Within HSE06 hybrid DFT, a Re-on-Si substitution in quartz (SiO$_2$) in P3$_2$21 (charge +2, spin 1/2, about C2 symmetry, nucleus: Si with 4 O at 1.58 to 1.72 Å, 3.27 Å from the atom with the most spin, mean of 2 alike) (remark: the isotropic part lacks core polarization) is found to have an eigenvalue of A(²⁹Si) closest to zero of -9.67 MHz, a middle principal silicon-29 HFC value by magnitude of -9.70 MHz and a ²⁹Si principal hyperfine coupling constant of largest magnitude of -14.2 MHz.

Within HSE06 hybrid DFT, a pair made of a P-on-Si substitution and a P-on-Si substitution in orthorhombic Si$_2$N$_2$O in Cmc2$_1$ (charge +1, spin 1/2, about C1 symmetry, nucleus: Si with 1 O at 1.61 Å and 3 N at 1.71 to 1.75 Å, 3.01 Å from the atom with the most spin) (remark: this charge is never the stable one; the isotropic part lacks core polarization) is found to have an eigenvalue of A(²⁹Si) closest to zero of -14.6 MHz, a middle principal silicon-29 HFC value by magnitude of -15.0 MHz and a ²⁹Si principal hyperfine coupling constant of largest magnitude of -19.8 MHz.

Within HSE06 hybrid DFT, a Cr-on-Si substitution in zinc-blende SiGe (an ordered alloy, charge 0, spin 1, about Td symmetry, nucleus: Si with 4 Ge at 2.39 to 2.40 Å, 3.92 Å from the atom with the most spin, mean of 12 alike) (remark: may be spin-contaminated; the isotropic part lacks core polarization) is found to have an eigenvalue of A(²⁹Si) closest to zero of -5.28 MHz, a middle principal silicon-29 HFC value by magnitude of -7.28 MHz and a ²⁹Si principal hyperfine coupling constant of largest magnitude of -7.81 MHz.

A pair made of a Ti-on-Hf substitution and an Al-on-Si substitution in zircon-type HfSiO$_4$ (charge 0, spin 1/2, about Cs symmetry, nucleus: Si with 4 O at 1.63 Å, 3.19 Å from the atom with the most spin) was studied in HSE06 hybrid DFT (remark: the isotropic part lacks core polarization), where its eigenvalue of A(²⁹Si) closest to zero equals 1.38 MHz, its middle principal silicon-29 HFC value by magnitude equals 2.29 MHz and its ²⁹Si principal hyperfine coupling constant of largest magnitude equals 2.59 MHz.